zinc-blende SiGe in F-43m, P on Si's site next to a vacancy of Si, an ordered alloy, net spin 1 μB at charge 0 and 2 μB at charge -1 / r2SCAN (remark: the spin is unsure; the same atoms are lower as another defect; such barriers missed their lab check, and real ones can be far lower) / Marcus barrier height for electron trapping at the defect with charge 0: 0.56 eV / Marcus barrier for hole capture in charge state -1: 0.22 eV
monoclinic hafnium oxide, vacancy-H pair (v_{O}–H_{i}), O site in a shell of 4 Hf, mean radius 2.20 Å, charge states 0 and -1 with net moments of 1 μB and 0 μB respectively, the 0 state being metastable / HSE06 (remark: one charge is never the lowest (negative U); one vibration describes it poorly; the host also self-traps holes; such barriers missed their lab check, and real ones can be far lower) / Marcus barrier for hole capture in charge state -1: 2.04 eV
gallium arsenide, Cl replacing As, net magnetization 1 μB (q = +1), 0 μB (q = 0) / r2SCAN (remark: one charge is never the lowest (negative U); one vibration describes it poorly; from an extrapolated curve; such barriers missed their lab check, and real ones can be far lower) / Marcus barrier height for electron trapping at the defect with charge +1: 0.11 eV / height of the crossing point above the initial-state minimum in the configuration coordinate diagram, hole capture at q = 0: 0.09 eV / Marcus barrier for hole capture in charge state 0: 0.00 eV
β-silicon nitride, vacancy-H pair (v_{N}–H_{i}), N site in a shell of 3 Si, mean radius 1.73 Å, charge states +1 and 0 with net moments of 1 μB and 0 μB respectively, the 0 state being metastable / r2SCAN (remark: one charge is never the lowest (negative U); a lower electronic state was found; such barriers missed their lab check, and real ones can be far lower) / Marcus barrier height for electron trapping at the defect with charge +1: 0.98 eV / height of the crossing point above the initial-state minimum in the configuration coordinate diagram, hole capture at q = 0: 0.00 eV / Marcus barrier for hole capture in charge state 0: 0.00 eV
zinc-blende InP in F-43m, Pd on In's site, net spin 3 μB at charge 0 and 2 μB at charge -1 / HSE06 (remark: the spin is unsure; such barriers missed their lab check, and real ones can be far lower) / Marcus barrier height for electron trapping at the defect with charge 0: 0.37 eV / height of the crossing point above the initial-state minimum in the configuration coordinate diagram, hole capture at q = -1: 0.51 eV / Marcus barrier for hole capture in charge state -1: 0.38 eV
c-indium oxide, N-vacancy pair (N_{O}–v_{O}), net magnetization 1 μB (q = +2), 0 μB (q = +1), metastable geometry for q = +2 / r2SCAN (remark: one charge is never the lowest (negative U); from an extrapolated curve; such barriers missed their lab check, and real ones can be far lower) / Marcus barrier height for electron trapping at the defect with charge +2: 0.20 eV
zinc telluride, Sn replacing Zn, net magnetization 0 μB (q = +2), 1 μB (q = +1) / DD-r2SCAN (remark: such barriers missed their lab check, and real ones can be far lower) / Marcus barrier height for electron trapping at the defect with charge +2: 1.43 eV / height of the crossing point above the initial-state minimum in the configuration coordinate diagram, hole capture at q = +1: 0.21 eV / Marcus barrier for hole capture in charge state +1: 0.14 eV
gallium nitride, Ge-vacancy pair (Ge_{Ga}–v_{Ga}), net magnetization 3 μB (q = +1), 2 μB (q = 0) / HSE06 (remark: the spin is unsure; such barriers missed their lab check, and real ones can be far lower) / Marcus barrier for hole capture in charge state 0: 0.09 eV
silicon, As-Zn pair (As_{Si}–Zn_{Si}), net magnetization 1 μB (q = 0), 0 μB (q = -1) / HSE06 (remark: the carrier changes its orbital on the way; such barriers missed their lab check, and real ones can be far lower) / Marcus barrier height for electron trapping at the defect with charge 0: 0.94 eV / Marcus barrier for hole capture in charge state -1: 0.07 eV
3C-SiC in F-43m, interstitial Si, net spin 0 μB at charge +4 and 1 μB at charge +3 / r2SCAN (remark: depends on the cell's size; such barriers missed their lab check, and real ones can be far lower) / Marcus barrier height for electron trapping at the defect with charge +4: 0.71 eV / height of the crossing point above the initial-state minimum in the configuration coordinate diagram, hole capture at q = +3: 0.81 eV / Marcus barrier for hole capture in charge state +3: 1.37 eV